Computed values

Task: estimate the WC result for B<sub>4</sub>BiP<sub>2</sub>Sb (P3m1, trigonal).
Answer: computed energy gap 0.00 eV

Task: estimate the r²SCAN result for C12H10Cl2ZnN2O4 (P-1) (+3% uniaxial strain along [100]).
Answer: computed energy gap 2.80 eV

Q: What does SCAN give for purple plague (AuAl2) (Fm-3m) (+2% biaxial strain in the (111) plane, other dimensions held)?
A: The computed energy gap is 0.00 eV.
In the lab, unstrained AuAl2 (Fm-3m) shows a band gap of 0 eV (a metal, no gap).

Q: What does r²SCAN give for Cd<sub>2</sub>Se<sub>2</sub>TeZn (I-4m2, tetragonal)?
A: The computed energy gap is 1.03 eV.